When RuMn2Al3 (P4/mmm) is calculated with SevenNet-l3i5 (machine-learned potential), the formation energy from the elements is -0.44 eV/atom.
When CuMgAlSe3 (Cm) is calculated with HSE06, the formation energy from the elements is -1.00 eV/atom.
When HfPdBi (P-62m) is calculated with HSE06 (remark: doubtful: it includes the strain energy of another functional's geometry), the formation energy from the elements is -0.35 eV/atom.
When NbMnIn (P63/mmc) is calculated with r²SCAN, the formation energy from the elements is -0.07 eV/atom.